First-principles data

trigonal ZrHf2SiC4 (No. 156), (11-20) surface, 3.5 Å film; HSE12s (remark: doubtful: it includes the strain energy of another functional's geometry); E_surf 1.61 J/m²
TiNb4 (C2/m), (100) surface, 6.7 Å film; LDA (remark: doubtful: it includes the strain energy of another functional's geometry); E_surf 2.68 J/m²
rhombohedral NiBaGe2 (No. 166), (11-20) surface, 6.1 Å film; PET-OMat-S (machine-learned potential); E_surf 0.60 J/m²
Au4Ag4Sn (I4/mmm), (110) surface, 6.3 Å film; HSE12s (remark: doubtful: it includes the strain energy of another functional's geometry); E_surf 0.95 J/m²
orthorhombic SnAg5 (No. 65), (010) surface, 18.1 Å film; r2SCAN+D3(BJ) (remark: doubtful: it includes the strain energy of another functional's geometry); E_surf 1.45 J/m²
orthorhombic ordered HgSe0.6Te0.4 (No. 44), (100) surface, 8.9 Å film; r²SCAN (remark: doubtful: the cells may differ in a second way, such as a distortion that only some of them made, so their differences needn't come from the stated change); E_surf 0.14 J/m²
rhombohedral BiSc2Se (No. 160), (11-20) surface, 3.9 Å film; r²SCAN; E_surf 0.68 J/m²
tetragonal Ni4Co2Zr (No. 139), (101) surface, 3.7 Å film; HSE06 (remark: doubtful: it includes the strain energy of another functional's geometry); E_surf 1.88 J/m²
orthorhombic ZnSc2N (No. 63), (110) surface, 9.3 Å film; r²SCAN; E_surf 1.77 J/m²
monoclinic Mo8Ta3 (No. 12), (110) surface, 8.3 Å film; SG4 (remark: doubtful: it includes the strain energy of another functional's geometry); E_surf 3.53 J/m²
Y2FeCo3 (P63/mmc), (10-10) surface, 13.2 Å film; SevenNet-l3i5 (machine-learned potential); E_surf 1.03 J/m²
monoclinic BiLaO2Se (No. 11), (010) surface, 8.1 Å film; HSEsol+SOC (remark: doubtful: it includes the strain energy of another functional's geometry); E_surf 0.58 J/m²
trigonal BiSrCsBr6 (No. 149), (11-20) surface, 7.6 Å film; PBEsol; E_surf 0.13 J/m²
ZrRuIrAl (F-43m), (110) surface, 8.8 Å film; PBEsol; E_surf 2.41 J/m²
LaCoBN (P4/nmm), (100) surface, 5.5 Å film; PBEsol; E_surf 2.05 J/m²
orthorhombic CoHfSi (No. 62), (001) surface, 3.5 Å film; HISS (remark: doubtful: it includes the strain energy of another functional's geometry); E_surf 2.79 J/m²
W3MoCr2 (P4/mmm), (101) surface, 11.6 Å film; PBEsol; E_surf 3.76 J/m²
tetragonal ScSbTe (No. 139), (100) surface, 6.2 Å film; HSE06 (remark: doubtful: it includes the strain energy of another functional's geometry); E_surf 0.75 J/m²
orthorhombic MgCaGe (No. 62), (100) surface, 7.4 Å film; MS-PBEl (remark: doubtful: it includes the strain energy of another functional's geometry); E_surf 0.83 J/m²
orthorhombic Nb11Hf (No. 65), (010) surface, 20.9 Å film; HSE06 (remark: doubtful: it includes the strain energy of another functional's geometry); E_surf 2.29 J/m²
orthorhombic TaBa2As3 (No. 63), (100) surface, 12.8 Å film; PET-OMAD-S (machine-learned potential); E_surf 0.55 J/m²
monoclinic CuScSrTe3 (No. 11), (010) surface, 6.3 Å film; HSEsol (remark: doubtful: it includes the strain energy of another functional's geometry); E_surf 0.69 J/m²
tetragonal InPd2Mg3 (No. 123), (110) surface, 8.7 Å film; MACE-MPA-0 (machine-learned potential); E_surf 0.85 J/m²
tetragonal ZnPt4Co (No. 123), (110) surface, 5.8 Å film; PBEsol+SOC; E_surf 2.26 J/m²